First-principles data

formula & symmetry & functional & bulk modulus [GPa] & experiment \\
\hline
HfZr$_{5}$AlAs$_{2}$ & Amm2 & DFT (r2SCAN) & 125 & - \\
Nb$_{3}$V$_{3}$CoRh & R3 & PET-OMat-S (machine-learned potential) & 198 & - \\
BaMgAg$_{2}$In$_{2}$ & P$\bar{3}$m1 & hybrid DFT (HSE06) & 43 & - \\
ZrMo$_{2}$O$_{8}$ & P$\bar{3}$m1 & rev-vdW-DF2 & 31 & ZrMo2O8 (ε): bulk modulus 74 GPa \\
Cu4Ag4Al & Cm & EAM (force field) & 118 & - \\
Cu2HgSiS4 & I-42m & DFT (r2SCAN) & 81 & - \\
CaZrSiGeO$_{7}$ & P1 & MACE-MPA-0 (machine-learned potential) & 128 & - \\
LaScHfPt$_{2}$ & F222 & DFT (r2SCAN) & 113 & - \\